Simulation summary

Q: What does LDA give for tetragonal ordered NaAgBr<sub>1.5</sub>I<sub>0.5</sub> [P4/mmm] (remark: doubtful: the gap is so narrow that the bands may be inverted)?
A: The electron effective mass m* is 0.20 m_e.

Q: What does HSE12s give for monoclinic FeAlO<sub>4</sub> [P2<sub>1</sub>/c] (remark: not the ground state)?
A: The computed bandgap is 0.00 eV.

Q: What does GGA-PBEsol give for TiIrRuAl6 [P4mm]?
A: The lowest Γ-point phonon frequency excluding acoustic modes (imaginary reported as negative) is 92.79 cm-1.

Q: What does HSE06 give for W2Ti2GeSi7 [P4mm]?
A: The density of states within about 0.4 eV of the Fermi energy is 0.257 states/eV per atom.

Q: What does optB88-vdW give for tetragonal Ba<sub>2</sub>IrZnN [P4/mmm]?
A: The lowest Γ-point phonon frequency excluding acoustic modes (imaginary reported as negative) is 22.61 cm-1.

Task: estimate the r²SCAN result for tetragonal V<sub>4</sub>W [I4/m].
Answer: crystal density 9.344 g/cm³, average nearest-neighbor distance 2.600 Å, cell length a 6.747 Å, unit-cell edge length c 3.027 Å and average V-site bond length (14 nearest neighbors) 2.788 Å

Task: estimate the GGA-PBEsol result for tetragonal NbAsP [P4/nmm].
Answer: formation energy from the elements -0.62 eV/atom

Q: What does GGA-PBEsol give for tetragonal LaAuGa<sub>6</sub> [P4/mmm]?
A: The compression modulus is 84 GPa.

Task: estimate the r²SCAN result for tetragonal Li<sub>2</sub>NaNbSe<sub>4</sub> [I-42m] (remark: doubtful: it relaxed to a cell whose proportions differ from the given one's by over 8%).
Answer: formation energy from the elements -1.14 eV/atom

Q: What does LDA give for hexagonal AuAg<sub>3</sub> [P6<sub>3</sub>/mmc]?
A: The density of states within about 0.2 eV of the Fermi energy is 0.291 states/eV per atom.

Task: estimate the PET-MAD-S 1.6 (machine-learned potential) result for Ge2SiC [Pmm2] (+1.5% biaxial strain in the (001) plane) (remark: doubtful: it relaxed to a cell whose proportions differ from the given one's by over 8%).
Answer: atomic volume 16.2 Å^3/atom

Q: What does PET-OMat-S (machine-learned potential) give for tetragonal YScInN<sub>3</sub> [I4mm]?
A: The formation energy from the elements is -1.11 eV/atom.